[r²SCAN] Ag3O (space group P-31m): lowest plasma frequency of any direction = 1.59 eV, highest plasma frequency of any direction = 2.04 eV, root-mean-square Fermi velocity = 3.52 10⁵ m/s, resistivity times mean free path = 63.1 10⁻¹⁶ Ω m², resistivity times mean free path, along the best axis = 52.1 10⁻¹⁶ Ω m², resistivity times mean free path, along the worst axis = 70.5 10⁻¹⁶ Ω m²
[PBEsol] PdTe2 (space group P-3m1): lowest plasma frequency of any direction = 5.29 eV, highest plasma frequency of any direction = 5.85 eV, root-mean-square Fermi velocity = 7.78 10⁵ m/s, resistivity times mean free path = 13.1 10⁻¹⁶ Ω m², resistivity times mean free path, along the best axis = 12.5 10⁻¹⁶ Ω m², resistivity times mean free path, along the worst axis = 14.4 10⁻¹⁶ Ω m²
[r²SCAN] ScAgGe (space group P63mc): lowest plasma frequency of any direction = 1.07 eV, highest plasma frequency of any direction = 1.61 eV, root-mean-square Fermi velocity = 3.30 10⁵ m/s, resistivity times mean free path = 87.1 10⁻¹⁶ Ω m², resistivity times mean free path, along the best axis = 73.8 10⁻¹⁶ Ω m², resistivity times mean free path, along the worst axis = 136.5 10⁻¹⁶ Ω m²
[r²SCAN] Y2AlSi2 (space group Immm): lowest plasma frequency of any direction = 3.11 eV, highest plasma frequency of any direction = 5.10 eV, root-mean-square Fermi velocity = 5.20 10⁵ m/s, resistivity times mean free path = 17.7 10⁻¹⁶ Ω m², resistivity times mean free path, along the best axis = 11.8 10⁻¹⁶ Ω m², resistivity times mean free path, along the worst axis = 26.1 10⁻¹⁶ Ω m²
[r²SCAN] Nb5B8F2 (space group P-3m1): lowest plasma frequency of any direction = 0.45 eV, highest plasma frequency of any direction = 6.50 eV, root-mean-square Fermi velocity = 5.81 10⁵ m/s, resistivity times mean free path = 11.4 10⁻¹⁶ Ω m², resistivity times mean free path, along the best axis = 7.6 10⁻¹⁶ Ω m², resistivity times mean free path, along the worst axis = 705.3 10⁻¹⁶ Ω m²
[r²SCAN] CaYSi2 (space group Amm2): lowest plasma frequency of any direction = 1.45 eV, highest plasma frequency of any direction = 4.78 eV, root-mean-square Fermi velocity = 3.98 10⁵ m/s, resistivity times mean free path = 20.3 10⁻¹⁶ Ω m², resistivity times mean free path, along the best axis = 9.7 10⁻¹⁶ Ω m², resistivity times mean free path, along the worst axis = 80.7 10⁻¹⁶ Ω m²
[PBE] Rb3Cl2 (space group P-3m1): lowest plasma frequency of any direction = 0.04 eV, highest plasma frequency of any direction = 2.27 eV, root-mean-square Fermi velocity = 5.79 10⁵ m/s, resistivity times mean free path = 82.9 10⁻¹⁶ Ω m², resistivity times mean free path, along the best axis = 55.3 10⁻¹⁶ Ω m², spin polarisation of the current, negative for the minority spin = 0.0 %
[r²SCAN] Sc2Rh3Zn (space group P-3m1): lowest plasma frequency of any direction = 4.40 eV, highest plasma frequency of any direction = 4.64 eV, root-mean-square Fermi velocity = 7.15 10⁵ m/s, resistivity times mean free path = 17.7 10⁻¹⁶ Ω m², resistivity times mean free path, along the best axis = 17.2 10⁻¹⁶ Ω m², resistivity times mean free path, along the worst axis = 18.8 10⁻¹⁶ Ω m²
[r²SCAN] InTi4N3 (space group P63/mmc): lowest plasma frequency of any direction = 1.35 eV, highest plasma frequency of any direction = 1.56 eV, resistivity times mean free path = 65.4 10⁻¹⁶ Ω m², resistivity times mean free path, along the best axis = 56.2 10⁻¹⁶ Ω m², resistivity times mean free path, along the worst axis = 71.3 10⁻¹⁶ Ω m², root-mean-square Fermi velocity = 2.49 10⁵ m/s
[r²SCAN] Nb3Te2 (space group I4/mmm): lowest plasma frequency of any direction = 1.73 eV, highest plasma frequency of any direction = 5.12 eV, root-mean-square Fermi velocity = 5.69 10⁵ m/s, resistivity times mean free path = 16.6 10⁻¹⁶ Ω m², resistivity times mean free path, along the best axis = 11.9 10⁻¹⁶ Ω m², resistivity times mean free path, along the worst axis = 80.3 10⁻¹⁶ Ω m²
[r2SCAN+rVV10] Mg2NiPdSb2 (space group R3m): lowest plasma frequency of any direction = 5.17 eV, highest plasma frequency of any direction = 5.82 eV, root-mean-square Fermi velocity = 7.31 10⁵ m/s, resistivity times mean free path = 11.8 10⁻¹⁶ Ω m², resistivity times mean free path, along the best axis = 11.1 10⁻¹⁶ Ω m², resistivity times mean free path, along the worst axis = 13.6 10⁻¹⁶ Ω m²
[PBE] Ti7Ru4Cu4 (space group I4/mmm): lowest plasma frequency of any direction = 0.97 eV, highest plasma frequency of any direction = 3.47 eV, root-mean-square Fermi velocity = 3.30 10⁵ m/s, resistivity times mean free path = 21.0 10⁻¹⁶ Ω m², resistivity times mean free path, along the best axis = 14.6 10⁻¹⁶ Ω m², resistivity times mean free path, along the worst axis = 166.2 10⁻¹⁶ Ω m²
[r²SCAN] Sc2B (space group R-3m): lowest plasma frequency of any direction = 1.84 eV, highest plasma frequency of any direction = 2.97 eV, root-mean-square Fermi velocity = 1.91 10⁵ m/s, resistivity times mean free path = 15.8 10⁻¹⁶ Ω m², resistivity times mean free path, along the best axis = 12.9 10⁻¹⁶ Ω m², resistivity times mean free path, along the worst axis = 29.4 10⁻¹⁶ Ω m²
[PBEsol] Rh3InPb2 (space group P-6m2): lowest plasma frequency of any direction = 2.37 eV, highest plasma frequency of any direction = 6.53 eV, root-mean-square Fermi velocity = 5.00 10⁵ m/s, resistivity times mean free path = 15.6 10⁻¹⁶ Ω m², resistivity times mean free path, along the best axis = 6.7 10⁻¹⁶ Ω m², resistivity times mean free path, along the worst axis = 46.5 10⁻¹⁶ Ω m²
[r2SCAN+rVV10] K2SbTe3 (space group P4/nmm): lowest plasma frequency of any direction = 0.16 eV, highest plasma frequency of any direction = 8.33 eV, root-mean-square Fermi velocity = 14.32 10⁵ m/s, resistivity times mean free path = 16.9 10⁻¹⁶ Ω m², resistivity times mean free path, along the best axis = 11.3 10⁻¹⁶ Ω m², spin polarisation of the current, negative for the minority spin = 0.0 %
[r²SCAN] MoReGa5Ge (space group Cmmm): lowest plasma frequency of any direction = 1.93 eV, highest plasma frequency of any direction = 2.27 eV, Fermi velocity = 2.67 10⁵ m/s, resistivity times mean free path = 31.0 10⁻¹⁶ Ω m², resistivity times mean free path, along the best axis = 28.0 10⁻¹⁶ Ω m², resistivity times mean free path, along the worst axis = 36.7 10⁻¹⁶ Ω m²